r2SCAN molecular dynamics run on (110)-oriented molybdenum with 1.2 × 10¹⁴ hydrogen atoms/cm² added to its bare surface, recoil ejection of MoH from the surface, MoH incl. shared ligands, outward surface-normal recoil of 7.852 eV (one trajectory), 10 Mo-Mo and 2 H-Mo surface bonds, Mo 1.11 Å below the top atom, 0.84 nm² cell, 0 K, fragment: kicked atoms plus attached ligands, detached ones removed finished: Δz_frag at t = 143.29 fs = 3.51 Å, Δz_frag at t = 186.95 fs = 4.00 Å, Δz_frag at t = 236.82 fs = 4.51 Å
r2SCAN molecular dynamics run on bare (0001) surface of β-Si3N4 in a reconstructed form, recoil ejection of Si from the surface, kick 25° from the outward normal at a random open azimuth to the Si atom, which has 3 Si-N bonds to the surface and lies 0.66 Å below the highest atom, 1.50 nm² cell at 0 K, one trajectory after a recoil of 19.74 eV, the departing fragment being the kicked atoms with any ligands that hung on them, less any that have broken away finished: Δz_frag at t = 5.54 fs = 0.57 Å, Δz_frag at t = 10.6 fs = 1.07 Å, Δz_frag at t = 15.83 fs = 1.57 Å, Δz_frag at t = 21.36 fs = 2.07 Å, Δz_frag at t = 27.48 fs = 2.55 Å, Δz_frag at t = 34.59 fs = 3.02 Å
r2SCAN molecular dynamics run on monoclinic HfO2(-111), bare before 0.8 nm⁻² of HF was added, recoil ejection of HfF from the surface, outward-normal kick to the whole HfF group incl. shared ligands, 6 Hf-O and 1 F-Hf bonds to the surface, Hf 1.71 Å below the highest atom, 1.31 nm² cell, 0 K, one trajectory, 16.88 eV recoil, departing fragment = kicked atoms plus ligands that stayed on them, minus any that broke away (remark: may be off, as the trajectory didn't conserve energy well) finished: Δz_frag at t = 162.01 fs = 3.50 Å, Δz_frag at t = 229.96 fs = 4.00 Å, Δz_frag at t = 333.13 fs = 4.50 Å
r2SCAN molecular dynamics run on a-Al2O3 with OH (reconstructed), OH → F at 5.4 nm⁻², recoil ejection of AlF from the surface, outward-normal kick to the whole AlF group incl. shared ligands, 3 Al-O and 1 F-Al bonds to the surface, Al 2.24 Å below the highest atom, 1.11 nm² cell, 0 K, one trajectory, 21.57 eV recoil, departing fragment = kicked atoms plus ligands that stayed on them, minus any that broke away (remark: a learned potential made the glass) finished: Δz_frag at t = 52.05 fs = 3.54 Å, Δz_frag at t = 75.19 fs = 4.03 Å
r2SCAN molecular dynamics run on restructured form of amorphous SiO2 with OH, recoil ejection of Si from the surface, kick along the outward normal to the Si atom and not to its ligands, which has 4 Si-O bonds to the surface or its ligands and lies 2.57 Å below the highest atom, 1.45 nm² cell at 0 K, one trajectory after a recoil of 29.8 eV, the departing fragment being the kicked atoms with any ligands that hung on them, less any that have broken away (remark: a learned potential made the glass) finished: Δz_frag at t = 54.65 fs = 3.50 Å, Δz_frag at t = 66.2 fs = 4.03 Å, Δz_frag at t = 78.05 fs = 4.54 Å, Δz_frag at t = 89.71 fs = 5.02 Å
r2SCAN molecular dynamics run on fluorinated monoclinic ZrO2(001), with 7.5 bridging F per nm², recoil ejection of ZrF from the surface, kick along the outward normal to the group ZrF as a whole with ligands that it shared with its neighbours, which has 4 Zr-O, 1 Zr-F and 1 F-Zr bonds to the surface and whose Zr lies 1.14 Å below the highest atom, 1.07 nm² cell at 0 K, one trajectory after a recoil of 12.28 eV, the departing fragment being the kicked atoms with any ligands that hung on them, less any that have broken away (remark: may be off, as the trajectory didn't conserve energy well) finished: Δz_frag at t = 149.72 fs = 3.50 Å, Δz_frag at t = 212.71 fs = 4.02 Å